Computed values

DFT-r2SCAN run on reduced-density amorphous InGaZnO4 (ρ = 5.24 g cm⁻³), O atom (bonded to 2 Ga and 1 Zn at 1.84 to 1.92 Å), defect-free, melt-quenched sample 6 (remark: such values missed their lab check; a learned potential made the glass) finished: ¹⁷O NMR quadrupolar coupling parameter C_Q = 4.37 MHz, η (EFG) = 0.30